Computed values

1. unimolecular decomposition of the isolated ZrO(OH)<sub>2</sub> cation to ZrO(OH) + OH⁺: ωB97M-V//ωB97X-D3(BJ) (remark: not checked against measurements) dissociation energy at 0 K 8.95 eV
2. reaction of HF(aq) with the low-k SiOCH model cluster Si(CH<sub>3</sub>)(OH)<sub>2</sub>-OSiH<sub>3</sub> that cleaves the Si–O bond, associative attack at 1 molar etchant, with 3 more water molecules included explicitly: LC-ωPBE-D3(BJ)/SMD//B3LYP-D4 (remark: this method missed its lab check; in ωB97M-V/SMD it lies below a neighboring minimum, so is no barrier from that side) Gibbs energy of the second transition state relative to the separated reactants (H transfer, 25 °C) 60.9 kJ/mol, Gibbs energy of the third transition state relative to the separated reactants (Si-O breaks, 25 °C) 49.6 kJ/mol
3. the (211) twin boundary in C11b WSi2: DFT-r2SCAN radius of the largest interstitial hole, to the nearest nucleus 2.23 Å
4. scission of surface-bound CHCCHCHCHC into surface-bound CCHCHCHC and CH on Ir(111): rev-vdW-DF2 C-C distance in the transition state (breaking bond) 1.83 Å, magnitude of the transition state's imaginary frequency (rigid slab) 511 cm-1, net Bader charge on the adsorbate in the transition state -0.73 e, zero-point correction to the forward barrier -0.09 eV
5. 3-hexyne adsorbed on W(110), with half a layer of O in threefold hollows (2×1), non-dissociative adsorption, θ = 0.88 nm⁻²: r²SCAN+rVV10 (remark: a bond of the surface opens) shortest bond from adsorbate C to surface W 2.17 Å, largest change in C-C bond length on adsorption 0.223 Å
6. single W atom on freestanding 1T-SnS<sub>2</sub> monolayer with two S vacancies at nearest sites on opposite faces: RPBE on r²SCAN+rVV10 geometries (remark: not checked against measurements; a trap on the path costs more to leave) barrier to pass through the sheet from where it lands 1.12 eV
7. gas-phase reaction Sb(NMe2)3 → SbH(NMe2)2 + MeN=CH2: transition-state theory on ωB97M-V//PBE0-D3(BJ) (remark: not checked against measurements) log10 of the high-pressure rate constant in s⁻¹ (200 °C) -15.0, log10 of the high-pressure rate constant in s⁻¹ (300 °C) -10.0, log10 of the high-pressure rate constant in s⁻¹ (400 °C) -6.5
8. Ru in P6<sub>3</sub>/mmc, unsupported (10-10) film with a thickness of 0.7 nm, made, 6-layer slab, Ru-terminated on both sides with an as-cut outer interlayer spacing of 0.78 Å, ordered Cl adlayer on the top surface at 8.7 atoms/nm²: PBEsol on rescaled r²SCAN geometries (remark: functionals differ widely on its moments) density of states at the Fermi level (per atom of the conductor) 1.43 states/(eV atom)
9. the gas-phase dissociative ionization e⁻ + Ir(SiH3)(CO)4 → Ir(SiH3)(CO)3 + CO⁺ + 2 e⁻: ωB97M-V//ωB97X-D3(BJ) (remark: not checked against measurements) thermochemical threshold energy at 0 K 15.32 eV
10. alpha-quartz SiO<sub>2</sub>, (B<sub>Si</sub> + N<sub>O</sub>) complex, defect charge -1, electron spin 1/2, point symmetry ~C1: r²SCAN on HSE06 geometries net spin on all the B atoms -0.01 electrons, net spin on all the N atoms 0.86 electrons, net spin on all the O atoms 0.12 electrons, net spin on all the Si atoms 0.02 electrons
11. amorphous InGaZnO4 (cooled at 3 K/ps), H atom (of a hydroxyl; nearest O at 0.972 and 2.17 Å; its O has Zn at 2.04 Å (which has 5 O), Ga at 2.06 Å (5 O), Zn at 2.15 Å (6 O)) at interstitial H (charge -1; as a hydroxyl; nearest metals Zn at 2.5 Å, Zn at 2.6 Å, Ga at 2.7 Å, Zn at 2.8 Å and Ga at 3.2 Å): HSE06 on r²SCAN geometries (remark: such values missed their lab check, which had only other elements; a learned potential made the glass; metals trap two of the electrons, and in HSE06 such forms are almost never as stable as charge +1; includes a lasting rearrangement of the glass) quadrupole coupling C_Q of ²H 0.276 MHz, field-gradient asymmetry η 0.05
12. gas-phase reaction CuCl2 → CuCl + Cl: ωB97M-V//PBE0-D3(BJ) bond dissociation enthalpy at 298 K 247.3 kJ/mol, Gibbs energy of reaction at 298 K and 1 bar 211 kJ/mol, Gibbs energy of reaction at 500 K and 1 bar 186 kJ/mol, Gibbs energy of reaction at 700 K and 1 bar 161 kJ/mol
13. the reaction Si3H8* → SiH3SiH2* + SiH3* on Ni/Si-terminated NiSi(010) (axes b < a < c): r²SCAN+rVV10//rev-vdW-DF2 (remark: not checked against measurements; an adsorbate has partly split; a pose with a barely broken bond is lower) reaction energy (each species adsorbed separately) -0.90 eV
14. the reaction BHCl2* → BHCl* + Cl* on Rh(211): optB88-vdW//rev-vdW-DF2 (remark: not checked against measurements) reaction energy (each species adsorbed separately) -0.95 eV
15. the gas-phase dissociation MoMeCl5⁻ → MoCl5 + CH3⁻: ωB97M-V//ωB97X-D3(BJ) (remark: not checked against measurements; far from the other functionals) dissociation energy at 0 K 4.76 eV
16. AlMe2(OiPr) adsorbed on fluorinated monoclinic ZrO2(-111), with 18.0 F per nm², coverage 0.75 per nm², intact: HSE06-D3//r²SCAN+rVV10 (remark: not checked against measurements; counts from the monomer, though the vapour can be largely dimers; the surface is metastable, as it has a lower form; a bond of the surface opens) adsorption energy (negative if bound) -2.26 eV
17. HfO<sub>2</sub>/In-terminated InAs(001), Hf atom (bonded to 5 O at 2.00 to 2.11 Å and 1 H at 2.13 Å; 1.9 Å into the amorphous HfO2 from the interface) in a stack: PBEsol ΔSCF on HSE06 geometries (remark: atoms' shifts narrowly missed their lab check; one small model of the interface; the frozen core made Hf's shifts 21% too large in test molecules) core-level Hf 4f binding-energy shift (relative to the mean line inside the amorphous HfO2) -0.39 eV, initial-state part of the Hf 4f shift (relative to the mean line inside the amorphous HfO2) -0.27 eV, final-state (screening) part of the Hf 4f shift (relative to the mean line inside the amorphous HfO2) -0.12 eV
18. Al in Fm-3m, uniaxial strain ⊥ (110), zero transverse strain: DFT-r2SCAN lowest phonon frequency (over a small supercell's wavevectors without the translations, negative if imaginary, at 12% tensile strain) 1.56 THz, lowest phonon frequency (over a small supercell's wavevectors without the translations, negative if imaginary, at 15% tensile strain) 0.49 THz
19. LuNi<sub>2</sub>B<sub>2</sub>C in I4/mmm, r2SCAN-optimized geometry: DFT-r2SCAN mean Fermi velocity 4.54 ×10⁵ m/s
20. an isolated pair of neutral K and Ti atoms, lowest electronic state found, head-on collision, by centre-of-mass energy: scalar-relativistic MP2 (remark: not checked against measurements; less sure, as one determinant describes the pair poorly) distance of closest approach (at 1 eV) 2.408 Å, distance of closest approach (at 3 eV) 1.942 Å, distance of closest approach (at 1000 eV) 0.4794 Å
21. wurtzite AlN in P63mc, interstitial N, charge 0, spin 1/2, about Cs symmetry, nucleus: N with 1 N at 1.36 Å and 2 Al at 1.83 to 1.84 Å, part of the defect and with the most spin: DFT-HSE06 isotropic ¹⁴N hyperfine coupling a 20.0 MHz, axial ¹⁴N hyperfine coupling b (A∥ = a + 2b) 31.9 MHz, quadrupole coupling eQVzz/h of ¹⁴N -5.11 MHz, field-gradient asymmetry η 0.05, net spin on the atom (in its Voronoi cell) 0.618 electrons, net s spin on the atom (in its PAW sphere) 0.015 electrons
22. SiO<sub>2</sub>-covered Si(001) (model #2), Si atom (bonded to 3 O at 1.62 to 1.66 Å and 1 Si at 2.53 Å; 1.3 Å from the defect's centre; 2.2 Å into the amorphous SiO2 from the interface) at an O vacancy (charge 0; 2.5 Å into the amorphous SiO2 from the interface) in a stack: HSE06 ΔSCF (remark: atoms' shifts narrowly missed their lab check; one small model of the interface; the frozen core made Si's shifts 12% too large in test molecules) core-level Si 2p binding-energy shift (relative to the same atom without the defect) -0.55 eV
23. 2H-MoSe<sub>2</sub>, Sb<sub>Mo</sub> defect: r²SCAN+rVV10 distance from the Sb atom to its nearest neighbour, Se (charge -2) 2.67 Å, displacement of the Sb atom from the lattice site (charge -2) 0.07 Å
24. Al<sub>0.83</sub>Sc<sub>0.17</sub>N (wurtzite), Gd content 8.33% of cation sites, σ = 0, single SQS configuration, Al<sub>36</sub>Sc<sub>8</sub>Gd<sub>4</sub>N<sub>48</sub>: DFT-PBEsol (remark: not checked against measurements) lattice constant a 3.253 Å, lattice constant c 5.041 Å